r2SCAN+rVV10 predicts that Mn single atom on defective free-standing 1H-MoTe$_2$ monolayer with one missing Mo atom (remark: not checked against measurements; leaving the opening costs more) has a barrier to pass through the sheet from its deepest site of 4.76 eV.
rev-vdW-DF2 on r2SCAN+rVV10 geometries gives one Al atom on free-standing graphene with a divacancy whose 4 rim atoms are replaced by O (remark: not checked against measurements) a barrier to pass through the sheet from its deepest site of 1.30 eV.